{"formula": "B2InN4Y", "sg": "Cm", "xc": "PBE", "E_form [eV atom⁻¹]": -0.40}
{"formula": "As2W", "sg": "I4/mmm", "xc": "rev-vdW-DF2", "E_form [eV atom⁻¹]": 0.27}
{"formula": "N3Sc2Y", "sg": "I4/mmm", "xc": "PBEsol", "E_form [eV atom⁻¹]": -1.96}
{"formula": "Ge4SSe2Te", "sg": "Pm", "xc": "rev-vdW-DF2", "E_form [eV atom⁻¹]": -0.22}
{"formula": "AuCuSn2", "sg": "Imm2", "xc": "r2SCAN", "remark": "doubtful: it includes the strain energy of another functional's geometry", "E_form [eV atom⁻¹]": -0.05}
{"formula": "PSe3Sn", "sg": "C2/m", "xc": "WC", "remark": "doubtful: it includes the strain energy of another functional's geometry", "E_form [eV atom⁻¹]": -0.22}
{"formula": "Mo3N4W", "sg": "P-3m1", "xc": "PBE", "remark": "doubtful: it includes the strain energy of another functional's geometry", "E_form [eV atom⁻¹]": -0.37}
{"formula": "H6Pb2Zn", "sg": "I4/mmm", "xc": "PET-OMAD-S (machine-learned potential)", "E_form [eV atom⁻¹]": 0.34}
{"formula": "Hf3SnZr4", "sg": "Pmm2", "xc": "PBE", "E_form [eV atom⁻¹]": -0.11}
{"formula": "TaMoCN", "sg": "P3m1", "xc": "r2SCAN", "E_form [eV atom⁻¹]": -0.51}
{"formula": "Al2GaIn2N5", "sg": "R3m", "xc": "PET-OMAD-S (machine-learned potential)", "E_form [eV atom⁻¹]": -0.62}
{"formula": "Al2Ga5InTe8", "sg": "P3m1", "xc": "r2SCAN+D3(BJ)", "remark": "doubtful: it includes the strain energy of another functional's geometry", "E_form [eV atom⁻¹]": -0.42}
{"formula": "rutile O2Ti", "sg": "P4_2/mnm", "xc": "PBE", "E_form [eV atom⁻¹]": -3.01, "observed": "formation enthalpy = -945 kJ/mol (rutile, 298 K)"}
{"formula": "PbSi2", "sg": "P3m1", "xc": "LDA", "E_form [eV atom⁻¹]": 0.26}
{"formula": "In2N4ScY", "sg": "P2/m", "xc": "PET-OMat-S (machine-learned potential)", "E_form [eV atom⁻¹]": -0.78}
{"formula": "Hf3N8Si3", "sg": "P-6", "xc": "PET-OMAD-S+D3(BJ) (machine-learned potential)", "E_form [eV atom⁻¹]": -1.31}